Simulation summary

H elimination from adsorbed SiH3Cl to adsorbed SiH2Cl on Si-terminated IrSi(011) (lattice axes b < a < c) carrying 8.9 Cl/nm², surface cell area 1.57 nm² | harmonic transition-state theory on optB88-vdW//rev-vdW-DF2 (remark: the same calculation in rev-vdW-DF2 missed its lab check on clean surfaces' barriers; the saddle has no imaginary mode on a rigid slab; DFT didn't follow the whole path) | base-10 logarithm of the forward reaction rate constant in s⁻¹ at 200 °C: 5.4 | base-10 logarithm of the forward reaction rate constant in s⁻¹ at 300 °C: 6.3 | base-10 logarithm of the forward reaction rate constant in s⁻¹ at 400 °C: 7.0
Si0.5Ge0.5(100)-(2×1), with one H on each dimer atom, etch step (*Ge)(*Si)(*SiH)GeH + H2O(g) → (*Si)(*SiH)GeH(OH) + *GeH (H2O breaking the Ge-Ge back bond), at the Ge that starts bonded to H at 1.54, Si at 2.40, Si at 2.46 and Ge at 2.44 Å, whose 2.44 Å bond breaks, 1.22 nm² cell | r²SCAN+rVV10 (remark: one random arrangement of the alloy) | Ge-O distance at the transition state (a bond that the reaction forms): 1.93 Å | Ge-H distance at the transition state (a bond that the reaction forms): 1.82 Å | oxygen–hydrogen separation in the transition state for the bond that breaks: 1.19 Å | scissile Ge–Ge bond length in the transition-state geometry: 3.44 Å | lower limit on the imaginary-mode frequency νi at the saddle point: 674 1/cm
amorphous indium gallium zinc oxide with an atomic ratio of In:Ga:Zn = 5:1:6, H atom (neighbours In at 1.88 Å (which has 4 O), In at 2.01 Å (5 O), In at 2.15 Å (5 O); nearest O at 2.45 and 2.54 Å) at an O vacancy with one H 3.5 Å away (charge 0; as H on metal; the missing O was bonded to 3 In; the metals nearest to the vacant site are In at 2.0 Å, In at 2.3 Å, In at 2.5 Å, In at 2.8 Å and Zn at 3.4 Å) | DFT (r2SCAN) (remark: not checked against measurements; a learned potential made the glass; it may ionize in a larger cell; this form is never the stable one in HSE06) | ¹H isotropic hyperfine coupling constant: 22.6 MHz | principal value of A(¹H) with the smallest magnitude: 21.5 MHz | A_mid(¹H) (hyperfine principal value of intermediate magnitude): 21.8 MHz | principal value of A(¹H) with the largest magnitude: 24.4 MHz
beta-Ga2O3 (space group C2/m), Au on Ga's site, charge -1, spin 1/2, on the Ga site with 6 O at a mean 2.00 Å, about C1 symmetry, nucleus: Ga with 4 O at 1.80 to 1.86 Å, 3.37 Å from the atom with the most spin | r²SCAN on HSE06 geometries (remark: the isotropic part lacks core polarization; in a test radical the isotropic part was over 25% off the all-electron value) | A_iso(⁶⁹Ga): 18.7 MHz | ⁶⁹Ga anisotropic hyperfine parameter b (A∥ = a + 2b): 2.30 MHz
aqueous-phase TS2 for H3O⁺ acid hydrolysis of the Al-P bond in the AlP model cluster Al(OH)2(H2O)-PH2, 3 further explicit waters, etchant at 1 mol/L, hydrolysis; at this point: Al-P breaks | B3LYP-D4/C-PCM | length of the Al–P bond to the leaving group: 2.950 Å | imaginary frequency magnitude: 72 1/cm
CH3C(CH2)OH adsorbed on Ir(100) | detailed balance with unit sticking on RPBE//rev-vdW-DF2 (remark: the same calculation in rev-vdW-DF2 missed its lab check on binding energies) | log₁₀ of the desorption rate coefficient in s⁻¹ at 200 °C: 12.3 | log₁₀ of the desorption rate coefficient in s⁻¹ at 300 °C: 13.3 | log₁₀ of the desorption rate coefficient in s⁻¹ at 400 °C: 14.0
SrO-terminated tetragonal SrTiO3(001), hydroxylated and reconstructed, with bridging OH (two Sr each) and lattice OH, and Br in place of 3.3 OH per nm², reaction OH(surface) + 1/2 Br2(g) → Br(surface) + 1/2 O2(g) + 1/2 H2(g), 1.21 nm² surface cell | HSE06//r²SCAN+rVV10 (remark: not checked against measurements) | ΔEr averaged over coverage from 0 to this value: 1.00 eV
ZrC (zirconium carbide) (space group Fm-3m, #225), dissolved W, element-rich limits at μi = μi(pure element) or where a vacancy formation energy reaches zero, other compounds neglected | PBEsol on r²SCAN geometries (remark: not checked against measurements) | Q_int (equilibrium, Zr-rich, from the most stable site): 9.33 eV | Q_int (equilibrium, C-rich, from the most stable site): 10.30 eV
gas-phase protolysis Sc(Me-amd)Cp2 + HCOOH → Sc(Me-amd)(HCOO)Cp + CpH, Me-amd: N,N'-dimethylacetamidinate | PW6B95-D3(BJ)//ωB97X-D3(BJ) (remark: the same calculation in ωB97M-V missed its lab check on activation energies) | enthalpy of activation at 298 K (singlet pathway, from separated reactants): 28.8 kJ/mol
gaseous MgEt(OH), name: ethyl(hydroxo)magnesium | binary-encounter-Bethe (BEB) theory on G0W0 levels//ωB97X-D3(BJ) (remark: not checked against measurements) | electron-impact total ionization cross section (TICS) at 10 eV: 0.165 Å² | electron-impact total ionization cross section (TICS) at 12 eV: 0.734 Å² | electron-impact total ionization cross section (TICS) at 15 eV: 2.19 Å² | electron-impact total ionization cross section (TICS) at 20 eV: 4.84 Å² | electron-impact total ionization cross section (TICS) at 30 eV: 8.36 Å² | electron-impact total ionization cross section (TICS) at 50 eV: 11.0 Å²
SiI2OH* → SiIOH* + I* on the Si-terminated (10-11) surface of hexagonal MoSi2 | optB88-vdW//rev-vdW-DF2 (remark: the same calculation in rev-vdW-DF2 missed its lab check; the barrier may be too low, as DFT didn't follow the whole path) | Ea from the adsorbed reactant: 0.13 eV
5-coordinated surface site of ScF3 (100), reaction Sc(acnac)3* → Sc vacancy + Sc(acnac)3(g) (acnac = 4-iminopent-2-en-2-olate) at a top Sc atom (originally bonded to 5 F), 1.62 nm² surface cell | r²SCAN+rVV10 (remark: not checked against measurements; a state may be metastable; crowded by its periodic images; includes a rearrangement of the surface; the vacancy's form may be peculiar to r2SCAN+rVV10) | E_des of the etch product: 4.18 eV